DFT results

Q: What does PET-OMAD-S (machine-learned potential) give for WMo3P6Sb2 (space group Cm, no. 8)?
A: The arithmetic mean of the Voigt and Reuss shear moduli is 92.88 GPa, the isotropic Young's modulus in the Voigt–Reuss–Hill (VRH) scheme is 234.7 GPa, the maximum phonon frequency at Γ (simulation cell) is 438.7 1/cm, the isotropic Poisson ratio (VRH) is 0.264, the longitudinal wave velocity of the polycrystalline aggregate is 6.093 km s⁻¹ and the transverse elastic wave velocity in the polycrystal is 3.452 km s⁻¹.

Q: What does PET-OMat-S (machine-learned potential) give for CaMgPt2Al (space group I-4m2)?
A: The arithmetic mean of the Voigt and Reuss shear moduli is 27.80 GPa, the isotropic Young's modulus in the Voigt–Reuss–Hill (VRH) scheme is 75.38 GPa, the elastic stiffness constant C11 is 107.5 GPa, the elastic stiffness constant C12 is 66.40 GPa, the elastic stiffness constant C13 is 75.27 GPa and the elastic stiffness constant C33 is 148.4 GPa.

Task: estimate the PET-OMAD-S (machine-learned potential) result for YScTe3 (yttrium scandium telluride) (space group P2_1/m, no. 11).
Answer: arithmetic mean of the Voigt and Reuss shear moduli 17.59 GPa, isotropic Young's modulus in the Voigt–Reuss–Hill (VRH) scheme 43.96 GPa, isotropic Poisson ratio (VRH) 0.249, longitudinal wave velocity of the polycrystalline aggregate 3.098 km s⁻¹, transverse elastic wave velocity in the polycrystal 1.790 km s⁻¹ and θ_D from the mean sound velocity 187.8 K

Task: estimate the PET-OMAD-S+D3(BJ) (machine-learned potential) result for KNa2Au3AsP (space group R3m, no. 160).
Answer: arithmetic mean of the Voigt and Reuss shear moduli 17.39 GPa, isotropic Young's modulus in the Voigt–Reuss–Hill (VRH) scheme 45.84 GPa, maximum phonon frequency at Γ (simulation cell) 351.3 1/cm, mixing energy relative to KNa2Au3As2 and KNa2Au3P2 in the R-3m structure 0.940 meV per atom, isotropic Poisson ratio (VRH) 0.318 and longitudinal wave velocity of the polycrystalline aggregate 2.940 km s⁻¹

Q: What does PBEsol give for MgPb2S2Se (space group P-3m1, no. 164)?
A: The arithmetic mean of the Voigt and Reuss shear moduli is 30.77 GPa, the isotropic Young's modulus in the Voigt–Reuss–Hill (VRH) scheme is 79.26 GPa, the elastic stiffness constant C11 is 94.09 GPa, the elastic stiffness constant C12 is 41.47 GPa and the elastic stiffness constant C13 is 47.74 GPa.

Q: What does PET-OMat-S (machine-learned potential) give for W2Ru2Cu3Ni intermetallic (space group Fmmm, no. 69)?
A: The arithmetic mean of the Voigt and Reuss shear moduli is 72.53 GPa, the isotropic Young's modulus in the Voigt–Reuss–Hill (VRH) scheme is 196.6 GPa, the isotropic Poisson ratio (VRH) is 0.356, the longitudinal wave velocity of the polycrystalline aggregate is 5.035 km s⁻¹, the transverse elastic wave velocity in the polycrystal is 2.383 km s⁻¹ and the θ_D from the mean sound velocity is 336.8 K.

Q: What does PET-OMat-S (machine-learned potential) give for CdInGaSiAs4 (space group I-4, no. 82)?
A: The arithmetic mean of the Voigt and Reuss shear moduli is 30.47 GPa, the isotropic Young's modulus in the Voigt–Reuss–Hill (VRH) scheme is 77.19 GPa, the maximum phonon frequency at Γ (simulation cell) is 355.7 1/cm, the mixing energy relative to CdIn2SiAs4 and CdGa2SiAs4 in the I-42m structure is -0.808 meV per atom, the isotropic Poisson ratio (VRH) is 0.267 and the longitudinal wave velocity of the polycrystalline aggregate is 4.356 km s⁻¹.

Q: What does PBEsol give for Rb3HCl2 (space group P-3m1, no. 164)?
A: The arithmetic mean of the Voigt and Reuss shear moduli is 7.89 GPa, the isotropic Young's modulus in the Voigt–Reuss–Hill (VRH) scheme is 19.99 GPa, the elastic stiffness constant C11 is 23.15 GPa, the elastic stiffness constant C12 is 8.65 GPa and the elastic stiffness constant C13 is 10.60 GPa.

Q: What does SevenNet-0 (machine-learned potential) give for Ru3CuAl2 intermetallic (space group P-3m1, no. 164)?
A: The arithmetic mean of the Voigt and Reuss shear moduli is 51.73 GPa, the isotropic Young's modulus in the Voigt–Reuss–Hill (VRH) scheme is 142.1 GPa, the elastic stiffness constant C11 is 270.5 GPa, the elastic stiffness constant C12 is 158.8 GPa, the elastic stiffness constant C13 is 138.9 GPa and the elastic stiffness constant C33 is 270.5 GPa.

Task: estimate the MACE-MPA-0 (machine-learned potential) result for ZrTa7C4 (space group P3m1).
Answer: arithmetic mean of the Voigt and Reuss shear moduli 104.1 GPa, isotropic Young's modulus in the Voigt–Reuss–Hill (VRH) scheme 275.4 GPa, maximum phonon frequency at Γ (simulation cell) 621.8 1/cm, mixing energy relative to Ta2C and Zr2C in the P-3m1 structure 15.56 meV per atom, isotropic Poisson ratio (VRH) 0.323 and longitudinal wave velocity of the polycrystalline aggregate 5.372 km s⁻¹

Task: estimate the MACE-MPA-0 (machine-learned potential) result for TiNb3C2P2 (space group P3m1).
Answer: arithmetic mean of the Voigt and Reuss shear moduli 129.8 GPa, isotropic Young's modulus in the Voigt–Reuss–Hill (VRH) scheme 328.1 GPa, elastic stiffness constant C11 372.4 GPa, elastic stiffness constant C12 128.0 GPa, elastic stiffness constant C13 176.3 GPa and elastic stiffness constant C33 377.4 GPa

Q: What does PET-OMat-S (machine-learned potential) give for Mn3Fe6SiGe2 (space group Immm, no. 71)?
A: The arithmetic mean of the Voigt and Reuss shear moduli is 108.6 GPa, the isotropic Young's modulus in the Voigt–Reuss–Hill (VRH) scheme is 285.1 GPa, the maximum phonon frequency at Γ (simulation cell) is 348.7 1/cm, the mixing energy relative to MnFe2Si and MnFe2Ge in the Fm-3m structure is 2.582 meV per atom, the isotropic Poisson ratio (VRH) is 0.313 and the longitudinal wave velocity of the polycrystalline aggregate is 6.947 km s⁻¹.

Task: estimate the SevenNet-0 (machine-learned potential) result for Mg2NbN3 (magnesium niobium nitride) (space group C2/c, no. 15).
Answer: arithmetic mean of the Voigt and Reuss shear moduli 59.95 GPa, isotropic Young's modulus in the Voigt–Reuss–Hill (VRH) scheme 156.8 GPa, isotropic Poisson ratio (VRH) 0.308, longitudinal wave velocity of the polycrystalline aggregate 7.327 km s⁻¹, transverse elastic wave velocity in the polycrystal 3.859 km s⁻¹ and θ_D from the mean sound velocity 551.8 K

Q: What does PET-OMAD-S (machine-learned potential) give for Nb2Al3Pt3 intermetallic (space group Pmmn, no. 59)?
A: The arithmetic mean of the Voigt and Reuss shear moduli is 81.51 GPa, the isotropic Young's modulus in the Voigt–Reuss–Hill (VRH) scheme is 212.0 GPa, the isotropic Poisson ratio (VRH) is 0.300, the longitudinal wave velocity of the polycrystalline aggregate is 5.003 km s⁻¹, the transverse elastic wave velocity in the polycrystal is 2.672 km s⁻¹ and the θ_D from the mean sound velocity is 356.5 K.

Task: estimate the PET-OMat-S (machine-learned potential) result for TaW2Mo intermetallic (space group P4mm, no. 99).
Answer: arithmetic mean of the Voigt and Reuss shear moduli 104.4 GPa, isotropic Young's modulus in the Voigt–Reuss–Hill (VRH) scheme 276.1 GPa, elastic stiffness constant C11 426.5 GPa, elastic stiffness constant C12 177.7 GPa, elastic stiffness constant C13 176.1 GPa and elastic stiffness constant C33 417.8 GPa

Q: What does PET-OMat-S (machine-learned potential) give for B8P6SbAs (space group Amm2, no. 38)?
A: The arithmetic mean of the Voigt and Reuss shear moduli is 130.4 GPa, the isotropic Young's modulus in the Voigt–Reuss–Hill (VRH) scheme is 297.6 GPa, the maximum phonon frequency at Γ (simulation cell) is 795.0 1/cm, the mixing energy relative to B4P3As and B4P3Sb in the I-42m structure is 7.145 meV per atom, the isotropic Poisson ratio (VRH) is 0.141 and the calculated Vickers hardness (empirical relation) is 19.70 GPa.

Task: estimate the PET-OMat-S (machine-learned potential) result for InGaS2 (indium gallium sulfide) (space group C2/c, no. 15).
Answer: arithmetic mean of the Voigt and Reuss shear moduli 8.17 GPa, isotropic Young's modulus in the Voigt–Reuss–Hill (VRH) scheme 20.73 GPa, maximum phonon frequency at Γ (simulation cell) 363.6 1/cm, isotropic Poisson ratio (VRH) 0.268, longitudinal wave velocity of the polycrystalline aggregate 2.570 km s⁻¹ and transverse elastic wave velocity in the polycrystal 1.446 km s⁻¹

Q: What does SevenNet-0 (machine-learned potential) give for NaLi2Lu3Rh3Sb3 (space group Imm2, no. 44)?
A: The arithmetic mean of the Voigt and Reuss shear moduli is 18.14 GPa, the isotropic Young's modulus in the Voigt–Reuss–Hill (VRH) scheme is 51.37 GPa, the maximum phonon frequency at Γ (simulation cell) is 345.3 1/cm, the mixing energy relative to LiLuRhSb and NaLuRhSb in the F-43m structure is -0.223 meV per atom, the isotropic Poisson ratio (VRH) is 0.416 and the longitudinal wave velocity of the polycrystalline aggregate is 3.680 km s⁻¹.

Q: What does PET-OMAD-S (machine-learned potential) give for Zr8Au (space group I4/mmm) (remark: doubtful: it relaxed to a cell whose proportions differ from the given one's by over 8%)?
A: The arithmetic mean of the Voigt and Reuss shear moduli is 21.65 GPa, the isotropic Young's modulus in the Voigt–Reuss–Hill (VRH) scheme is 60.35 GPa, the elastic stiffness constant C11 is 117.2 GPa, the elastic stiffness constant C12 is 85.96 GPa, the elastic stiffness constant C13 is 86.20 GPa and the elastic stiffness constant C33 is 102.0 GPa.

Task: estimate the PET-MAD-S 1.6 (machine-learned potential) result for HfPd5Al (space group P4/mmm).
Answer: arithmetic mean of the Voigt and Reuss shear moduli 61.33 GPa, isotropic Young's modulus in the Voigt–Reuss–Hill (VRH) scheme 160.6 GPa, elastic stiffness constant C11 203.1 GPa, elastic stiffness constant C12 119.0 GPa, elastic stiffness constant C13 106.6 GPa and elastic stiffness constant C33 194.5 GPa

Q: What does PET-MAD-S 1.6 (machine-learned potential) give for SrMg2Rh intermetallic (space group R3m, no. 160)?
A: The arithmetic mean of the Voigt and Reuss shear moduli is 17.15 GPa, the isotropic Young's modulus in the Voigt–Reuss–Hill (VRH) scheme is 44.92 GPa, the elastic stiffness constant C11 is 73.33 GPa, the elastic stiffness constant C12 is 39.67 GPa, the elastic stiffness constant C13 is 19.44 GPa and the elastic stiffness constant C33 is 58.58 GPa.

Task: estimate the SevenNet-l3i5 (machine-learned potential) result for AlGeO3 (space group P-31m, no. 162).
Answer: arithmetic mean of the Voigt and Reuss shear moduli 64.04 GPa, isotropic Young's modulus in the Voigt–Reuss–Hill (VRH) scheme 164.6 GPa, elastic stiffness constant C11 283.6 GPa, elastic stiffness constant C12 88.19 GPa, elastic stiffness constant C13 54.94 GPa and elastic stiffness constant C33 207.8 GPa

Q: What does PET-OMat-S (machine-learned potential) give for Hf2ZrVMn2Si4 (space group Cm, no. 8)?
A: The arithmetic mean of the Voigt and Reuss shear moduli is 88.71 GPa, the isotropic Young's modulus in the Voigt–Reuss–Hill (VRH) scheme is 224.6 GPa, the maximum phonon frequency at Γ (simulation cell) is 480.9 1/cm, the mixing energy relative to HfZrMnSi2 and HfVMnSi2 in the C2/m structure is 13.93 meV per atom, the isotropic Poisson ratio (VRH) is 0.266 and the longitudinal wave velocity of the polycrystalline aggregate is 5.976 km s⁻¹.

Q: What does EAM (force field) give for ZrTa2 (space group P63/mmc)?
A: The arithmetic mean of the Voigt and Reuss shear moduli is 44.49 GPa, the isotropic Young's modulus in the Voigt–Reuss–Hill (VRH) scheme is 120.9 GPa, the elastic stiffness constant C11 is 210.0 GPa, the elastic stiffness constant C12 is 111.1 GPa, the elastic stiffness constant C13 is 107.9 GPa and the elastic stiffness constant C33 is 206.1 GPa.

Task: estimate the PBEsol+D3 result for AsSeCl (space group P3m1, no. 156).
Answer: arithmetic mean of the Voigt and Reuss shear moduli 23.73 GPa, isotropic Young's modulus in the Voigt–Reuss–Hill (VRH) scheme 59.78 GPa, elastic stiffness constant C11 101.2 GPa, elastic stiffness constant C12 29.42 GPa, elastic stiffness constant C13 22.68 GPa and elastic stiffness constant C33 47.69 GPa

Q: What does PET-OMat-S (machine-learned potential) give for CrIr3 (space group Pmmn)?
A: The arithmetic mean of the Voigt and Reuss shear moduli is 164.5 GPa, the isotropic Young's modulus in the Voigt–Reuss–Hill (VRH) scheme is 419.1 GPa, the isotropic Poisson ratio (VRH) is 0.274, the longitudinal wave velocity of the polycrystalline aggregate is 5.281 km s⁻¹, the transverse elastic wave velocity in the polycrystal is 2.946 km s⁻¹ and the θ_D from the mean sound velocity is 407.4 K.

Task: estimate the GFN1-xTB (tight binding) result for Al3BAs4 (space group Cm).
Answer: arithmetic mean of the Voigt and Reuss shear moduli 25.33 GPa, isotropic Young's modulus in the Voigt–Reuss–Hill (VRH) scheme 68.76 GPa, isotropic Poisson ratio (VRH) 0.357, calculated Vickers hardness (empirical relation) 3.825 GPa, longitudinal wave velocity of the polycrystalline aggregate 5.210 km s⁻¹ and transverse elastic wave velocity in the polycrystal 2.455 km s⁻¹

Q: What does PBEsol give for La2YIn3Te6 (lanthanum yttrium indium telluride) (space group C2/m, no. 12)?
A: The arithmetic mean of the Voigt and Reuss shear moduli is 19.05 GPa, the isotropic Young's modulus in the Voigt–Reuss–Hill (VRH) scheme is 47.60 GPa, the isotropic Poisson ratio (VRH) is 0.249, the longitudinal wave velocity of the polycrystalline aggregate is 3.086 km s⁻¹, the transverse elastic wave velocity in the polycrystal is 1.783 km s⁻¹ and the θ_D from the mean sound velocity is 181.7 K.

Q: What does MACE-MPA-0 (machine-learned potential) give for Ti2V2ZnAlC2 (space group Imm2, no. 44)?
A: The arithmetic mean of the Voigt and Reuss shear moduli is 81.66 GPa, the isotropic Young's modulus in the Voigt–Reuss–Hill (VRH) scheme is 208.2 GPa, the maximum phonon frequency at Γ (simulation cell) is 600.2 1/cm, the mixing energy relative to V4ZnAlC2 and Ti4ZnAlC2 in the P-6m2 structure is 15.15 meV per atom, the isotropic Poisson ratio (VRH) is 0.275 and the longitudinal wave velocity of the polycrystalline aggregate is 7.235 km s⁻¹.

Task: estimate the PET-OMat-S (machine-learned potential) result for Zr2CrZn intermetallic (space group P4/mmm, no. 123).
Answer: arithmetic mean of the Voigt and Reuss shear moduli 28.06 GPa, isotropic Young's modulus in the Voigt–Reuss–Hill (VRH) scheme 77.24 GPa, elastic stiffness constant C11 156.4 GPa, elastic stiffness constant C12 88.69 GPa, elastic stiffness constant C13 81.25 GPa and elastic stiffness constant C33 129.4 GPa

Task: estimate the PBEsol result for CaZnO2 (calcium zinc oxide) (space group Pnma, no. 62).
Answer: arithmetic mean of the Voigt and Reuss shear moduli 61.48 GPa, isotropic Young's modulus in the Voigt–Reuss–Hill (VRH) scheme 156.1 GPa, isotropic Poisson ratio (VRH) 0.269, longitudinal wave velocity of the polycrystalline aggregate 6.328 km s⁻¹ and transverse elastic wave velocity in the polycrystal 3.555 km s⁻¹

Q: What does MACE-MPA-0 (machine-learned potential) give for V4MoPt5 (space group P4/mmm)?
A: The arithmetic mean of the Voigt and Reuss shear moduli is 126.3 GPa, the isotropic Young's modulus in the Voigt–Reuss–Hill (VRH) scheme is 324.1 GPa, the elastic stiffness constant C11 is 457.6 GPa, the elastic stiffness constant C12 is 146.9 GPa, the elastic stiffness constant C13 is 156.9 GPa and the elastic stiffness constant C33 is 407.6 GPa.